First-principles data

Compound; Symmetry; Case; Functional; Remark; Result; lab value
NaO₂Sb; #15; -; PBE0; -; calculated band gap 3.00 eV; -
BCuRh₂Sc; #123; -; HSE06; -; formation energy -0.74 eV per atom; -
4H-CSi; -; -; SevenNet-l3i5 (machine-learned potential); -; formation energy -0.27 eV per atom; formation enthalpy -66.6 kJ/mol (4H)
Al₃N₇Sc₄; #160; -; r2SCAN; -; lowest optical phonon at the zone centre (negative if imaginary) 100.1 cm⁻¹; -
PdMgSn; F-43m; -; HSE06; -; volume 20.9 Å³ per atom; -
Co₂FeLa; #166; -; optB86b-vdW; -; calculated band gap 0.00 eV; -
Rh2O3(II)-type Ga₂O₃; -; biaxial ε∥ = +0.5%, (010) plane; HSE06; -; "longest distance from Ga to its first shell of neighbours 2.143 Å; strain normal to the (010) plane -0.362 %"; -
KLaS2; R-3m; +3% uniaxial strain along [1-100], other dimensions held; SOGGA; -; lowest optical phonon at the zone centre (negative if imaginary) 87.24 cm⁻¹; -
C₄Nb₂TaTi; #156; -; PBEsol; -; lowest optical phonon at the zone centre (negative if imaginary) 96.42 cm⁻¹; -
Cl₂NNa₅; #166; -; r2SCAN; -; formation energy -0.95 eV per atom; -
HfZrO4; I-4m2; +1.5% biaxial strain in the (001) plane, other dimensions held; r2SCAN; -; "energy relative to the unstrained cell 8.493 meV/atom; mean in-plane stress, positive in tension 6.536 GPa"; -
Zn2Mg2SeTe3; R3m; +1% uniaxial strain along [11-20]; HSE06; -; "calculated smallest direct gap 2.364 eV; energy relative to the unstrained cell 0.490 meV/atom; uniaxial stress, positive in tension 0.529 GPa"; -
Ga3AlBi3As; Pm; -; r2SCAN; -; lowest optical phonon at the zone centre (negative if imaginary) 30.25 cm⁻¹; -
Zr3Au2Ga; P4/mmm; -; r²SCAN+rVV10+SOC; -; formation energy -0.60 eV per atom; -
Co₂Ge₂Si; #164; -; PBEsol; -; bulk modulus 166 GPa; -
AuZn₃Zr₄; #123; -; OFR2; doubtful: it includes the strain energy of another functional's geometry; formation energy -0.34 eV per atom; -
Fe₂NaSe₄Tl; #5; -; PBEsol; without LO-TO splitting; highest zone-center phonon frequency 325 cm⁻¹; -
Br₆Cs₂HgSn; #148; -; PET-OMAD-S (machine-learned potential); -; volume 35.5 Å³ per atom; -
AlC₂Nb₄Zn; #187; -; SevenNet-0 (machine-learned potential); -; "shear modulus (Hill average) 48.89 GPa; Young's modulus (Hill average) 131.8 GPa; elastic constant C11 204.6 GPa; elastic constant C12 110.3 GPa; elastic constant C13 116.1 GPa; elastic constant C33 210.6 GPa"; -
L21 Ru₂SiV; -; P = 7.5 GPa; r²SCAN+SOC; not the ground state; "density of states within about 0.2 eV of the Fermi level 0.531 states/eV per atom; largest spin moment on one atom 1.025 μB; largest orbital moment on one atom, in size 0.007 μB"; -
InN₆Sc₄Y; #12; -; r2SCAN; doubtful; mean electron effective mass 0.41 electron masses; -
C₂GeW₄Zn; #187; -; rSCAN; -; formation energy 0.13 eV per atom; -
rock-salt AgBr; -; -; HSE06; -; calculated smallest direct gap 3.701 eV; AgBr (phase not stated): smallest direct gap 4.44 eV (4.2 K, exciton peak plus binding energy, optical absorption)
CaO4Br2; Ccce; on the lattice of SrO4Br2; HSE06+D3; without LO-TO splitting; highest zone-center phonon frequency 762 cm⁻¹; -